Computed values

r2SCAN+rVV10 run on clean TiN(100) surface, reaction [C4H9S]* + MoO2Cl2 → Cl* + [C4H9S]MoO2Cl at a full inhibitor layer of butanethiol (bound by BuSH → C4H9S* + ½ H2; 5.6 per nm²), lateral cell area: 1.78 nm² (remark: not checked against measurements; other bonds change too; the reference layer relaxed to a lower form) finished: reaction energy from the separated reactants to the separated products = 1.21 eV
r2SCAN+rVV10 run on amorphous WO3 with 4.1 OH per nm² (a model of tungsten's native oxide), carrying the product of O-H* + RuCpEt(CO)2 → O-Ru(C5H5)(CO)2* + C2H6, reaction Ru(C5H5)(CO)2* + H2 → RuH(CO)2* + CpH, lateral cell area: 1.46 nm² (remark: not checked against measurements; one patch of a glass that a learned potential made; other bonds change too; the precursor's own reaction is doubtful) finished: reaction energy before product desorption, relative to the separated reactants = 1.00 eV, gaseous product desorption energy = 0.13 eV
transition-state theory on r2SCAN+rVV10 run on bare W(110), reaction [C8H17S]* + MoCl5 → Cl* + [C8H17S]MoCl4 at a full inhibitor layer of 1-octanethiol (bound by OctSH → C8H17S* + ½ H2; 6.1 per nm²), 1.48 nm² cell, gas at 10 Pa (remark: not checked against measurements; a higher saddle may lie on the way; from a constrained structure, not a true saddle; the adsorbed precursor is ionized, so this holds only at about one per cell; the top may be a constrained point on the way into the layer; with estimated vibrations) finished: Arrhenius activation energy at 400 °C, relative to the adsorbed state = 2.39 eV, log10(ν / s⁻¹) of the reaction out of the adsorbed state at 400 °C = 11.4, log k (base 10, k in s⁻¹) for the surface reaction from the adsorbed state at 400 °C = -6.5
ωB97M-V//r2SCAN+rVV10 run on non-crystalline HfO₂ with 6.7 surface OH groups per square nanometer, reaction [C4H9S]* + GaMe3 → Me* + [C4H9S]GaMe2 (GaMe3 = trimethylgallium) at a full inhibitor layer of butanethiol (bound by BuSH + OH* → C4H9S* + H2O; 3.3 per nm²), lateral cell area: 1.19 nm² (remark: not checked against measurements; from a constrained structure, not a true saddle; one patch of a glass that a learned potential made; the products lie above the transition state) finished: apparent activation energy relative to the separated reactants = 0.12 eV
transition-state theory on r2SCAN+rVV10 run on H/Si(110) (1 H on each first-layer Si), Ge2H6 adsorbed, 1.25 nm² periodic slab, gas held at 10 Pa (remark: not checked against measurements) finished: log10 of the equilibrium fractional coverage of the molecular (non-dissociated) precursor state at 250 °C, ignoring its reactions = -9.8
transition-state theory on optB88-vdW//r2SCAN+rVV10 run on bare Mo(110), reaction MoF6 → MoF5* + F* at a full inhibitor layer of pyridine (bound by pyridine → C5H4N* + ½ H2; 4.6 per nm²), 1.54 nm² cell, gas at 10 Pa (remark: not checked against measurements; each molecule is taken to wait as the bound ion; from a constrained structure, not a true saddle; the adsorbed precursor is ionized, so this holds only at about one per cell; the product can fall back, so it assumes a further step that takes 1 s; the top may be a constrained point on the way into the layer; with estimated vibrations) finished: log10 of net reaction events per site per second at 250 °C, disregarding competing reactions = -12.3, log10 of net reaction events per site per second at 400 °C, disregarding competing reactions = -9.8, log10 of net reaction events per site per second at 550 °C, disregarding competing reactions = -8.2
transition-state theory on r2SCAN+rVV10 run on clean Cu(111), reaction [C2H3O2]* + Hf(OiPr)4 → OiPr* + [C2H3O2]Hf(OiPr)3* (Hf(OiPr)4 = tetraisopropoxohafnium) at a full inhibitor layer of acetic acid (bound by AcOH → C2H3O2* + ½ H2; 6.7 per nm²), less one molecule per cell,, 1.48 nm² periodic slab, gas held at 10 Pa (remark: not checked against measurements; an unconfirmed saddle; with estimated vibrations) finished: log10(ν / s⁻¹) of the reaction out of the adsorbed state at 250 °C = 11.9, log k (base 10, k in s⁻¹) for the surface reaction from the adsorbed state at 250 °C = 7.3
transition-state theory on ωB97M-V//r2SCAN+rVV10 run on methylated a-SiO₂ slab modeling SiOCH, bearing 2.8 Si-CH₃ groups and 1.4 OH groups per nm², reaction O-H* + Ir(MeCp)(chd) → O-Ir(MeCp)(chd·H)* (Ir(MeCp)(chd) = (1,3-cyclohexadiene)(methylcyclopentadienyl)iridium), 1.45 nm² periodic slab, gas held at 10 Pa (remark: r2SCAN+rVV10 missed its lab check on sticking probabilities; one patch of a glass that a learned potential made; the product can fall back, so it assumes a further step that takes 1 s; the slab may have a lower form) finished: log10 of net reaction events per site per second at 150 °C, disregarding competing reactions = -10.8, log10 of net reaction events per site per second at 250 °C, disregarding competing reactions = -11.3, log10 of net reaction events per site per second at 350 °C, disregarding competing reactions = -12.0, log10 of net reaction events per site per second at 450 °C, disregarding competing reactions = -12.5
HSE06-D3(BJ)//r2SCAN+rVV10 run on Si₀.₅Ge₀.₅(100)-(2×1) with the dangling bond of each dimer atom saturated by one H, reaction Si-H* + Hf(NEtMe)4 → Si-NEtMe* + HfH(NEtMe)3 (Hf(NEtMe)4 = tetrakis(ethylmethylamido)hafnium), lateral cell area: 1.22 nm² (remark: not checked against measurements; one random arrangement of the alloy) finished: reaction energy before product desorption, relative to the separated reactants = -0.72 eV, reaction energy from the separated reactants to the separated products = 0.26 eV, gaseous product desorption energy = 0.98 eV
optB88-vdW//r2SCAN+rVV10 run on bare Ru(0001), reaction Co(CO)3(NO) → Co(CO)2(NO)* + CO* at a full inhibitor layer of (dimethylamino)trimethylsilane (bound by SiMe3(NMe2) → SiC5H14N* + ½ H2; 1.9 per nm²), less one molecule per cell,, 1.57 nm² cell (remark: not checked against measurements; an unconfirmed saddle) finished: apparent activation energy relative to the separated reactants = -3.75 eV, ΔE_TS, inhibited minus uninhibited surface, each at its best site = -0.47 eV
optB88-vdW//r2SCAN+rVV10 run on bare TaN(100) (cubic, distorted), reaction C2H3O2* → C2H3O* + O* at a full inhibitor layer of acetic acid (bound by AcOH → C2H3O2* + ½ H2; 5.2 per nm²), lateral cell area: 1.54 nm² (remark: r2SCAN+rVV10 missed its lab check on layers' densities and losses; the ideal slab's distortion is peculiar to this cell; the products may lie far above their lowest places) finished: reaction energy to the adsorbed products = 1.58 eV
transition-state theory on r2SCAN+rVV10 run on amorphous TiO2 with 4.1 OH per nm², carrying the product of O-H* + Ru(chd)(CO)3 → O-Ru(CO)3(chd·H)*, reaction Ru(CO)3(chd·H)* + H2 → Ru(CO)2(chd·H)(H2)* + CO, 1.46 nm² periodic slab, gas held at 10 Pa (remark: not checked against measurements; a lower path may exist; one patch of a glass that a learned potential made; the ligand could probably leave far faster unaided; with estimated vibrations) finished: log10 of net reaction events per site per second at 150 °C, disregarding competing reactions = -13.9, log10 of net reaction events per site per second at 250 °C, disregarding competing reactions = -10.6, log10 of net reaction events per site per second at 350 °C, disregarding competing reactions = -8.4, log10 of net reaction events per site per second at 450 °C, disregarding competing reactions = -6.8
transition-state theory on optB88-vdW//r2SCAN+rVV10 run on non-crystalline Ta₂O₅ with 4.7 surface OH groups per square nanometer, reaction [C4H9O3P]H* + MoCl5 → [C4H9O3P]MoCl4* + HCl at a full inhibitor layer of butylphosphonic acid (bound by BuPO3H2 + OH* → PC4H10O3* + H2O; 4.7 per nm²), 1.27 nm² periodic slab, gas held at 10 Pa (remark: not checked against measurements; an unconfirmed saddle; one patch of a glass that a learned potential made; the slab has a lower form; with estimated vibrations) finished: log10 of net reaction events per site per second at 550 °C, disregarding competing reactions = -10.4
r2SCAN+rVV10 run on a-MoO₃ with 4.1 OH/nm² (Mo native oxide model), MoCl5 adsorbed on a full inhibitor layer of butylphosphonic acid (bound by BuPO3H2 + OH* → PC4H10O3* + H2O; 3.4 per nm²), lateral cell area: 1.46 nm² (remark: not checked against measurements; includes a rearrangement of the surface; one patch of a glass that a learned potential made) finished: energy of molecular adsorption, with negative values meaning bound = -1.18 eV
optB88-vdW//r2SCAN+rVV10 run on unpassivated a-Al₂O₃ slab without adsorbates, reaction Ru(dmbd)(CO)3 → Ru(dmbd)(CO)2* + CO (Ru(dmbd)(CO)3 = tricarbonyl(2,3-dimethylbutadiene)ruthenium), lateral cell area: 1.11 nm² (remark: r2SCAN+rVV10 missed its lab check on barriers; one patch of a glass that a learned potential made) finished: activation energy E_a referenced to the adsorbed state = 1.11 eV, apparent activation energy relative to the separated reactants = -0.21 eV
ωB97M-V//r2SCAN+rVV10 run on β-Si3N4(0001) with 6.0 OH and 6.0 NH per nm², carrying the product of O-H* + Ru(PhEt)(Et-chd) → O-Ru(PhEt)(Et-chd·H)*, reaction Ru(PhEt)(Et-chd·H)* + H2 → RuH(PhEt)* + Et-chd·H2, 1.50 nm² cell (remark: not checked against measurements; the slab has a lower form) finished: reaction energy before product desorption, relative to the separated reactants = 0.62 eV, reaction energy from the separated reactants to the separated products = 0.76 eV, gaseous product desorption energy = 0.13 eV